Simulation summary

## GeS2 (P63/mmc)
LDA results
computed band gap: 0.00 eV
measured: GeS2 (phase not stated): band gap = 3.4 eV

## FePtNi4 intermetallic (C2/m), sheared by +1.8% between the [001] and [010] axes
r2SCAN results
computed band gap: 0.00 eV

## AgSb2Br12 (P-1), -1.2% equibiaxial strain in (001)
rVV10 results
computed band gap: 0.00 eV

## Nb2C (niobium carbide) (P-3m1)
LDA results
computed band gap: 0.00 eV
measured: NbC0.5 (alloy, orthorhombic): band gap = 0 eV (a metal, no gap)

## HfS2Br2 (C2/m), +4.5% equibiaxial strain in (001)
GLLB-SC results
computed band gap: 2.68 eV

## Zn2InSb2 (zinc indium antimonide) (I4/mmm), (110) biaxial strain, ε_∥ = +2.4%, ε_⊥ = 0
HSE12s results
computed band gap: 0.00 eV

## CaAuGa6 (P4/mmm), at 20 GPa
LDA results
computed band gap: 0.00 eV

## ordered Hf0.5Zr0.5SiO4 (Pm)
HSE06 results
computed band gap: 5.97 eV